First-principles data

We ran HSE06 on interstitial tantalum in m-hafnium dioxide (charge -2, spin 1/2, about C1 symmetry, nucleus: Hf with 7 O at 2.11 to 2.27 Å, 3.23 Å from the atom with the most spin) (remark: hardly checked against measurements for such a metal; this charge is never the stable one; the orbital term is left out, and may be large; the isotropic part lacks core polarization) and found that its principal component of A(¹⁷⁷Hf) with the smallest absolute value is -1.59 MHz, its intermediate-magnitude principal value of the ¹⁷⁷Hf hyperfine tensor is -3.60 MHz and its ¹⁷⁷Hf A-tensor eigenvalue of largest magnitude is 9.60 MHz.

When fluorine substituting for oxygen next to a vacant oxygen site in hafnium zirconate (HfZrO4) (space group No. 7) (polar orthorhombic phase, Hf and Zr in alternate (001) planes, charge 0, spin 1/2, on the O site with 2 Hf and 1 Zr at a mean 2.11 Å and the O site with 2 Hf and 2 Zr at a mean 2.19 Å, about C1 symmetry, nucleus: Hf with 5 O at 2.09 to 2.22 Å and 1 F at 2.19 Å, 3.21 Å from the atom with the most spin) is calculated with HSE06 (remark: hardly checked against measurements for such a metal; the orbital term is left out, and may be large; the isotropic part lacks core polarization), the principal component of A(¹⁷⁷Hf) with the smallest absolute value is -11.2 MHz, the intermediate-magnitude principal value of the ¹⁷⁷Hf hyperfine tensor is -24.6 MHz and the ¹⁷⁷Hf A-tensor eigenvalue of largest magnitude is -30.5 MHz.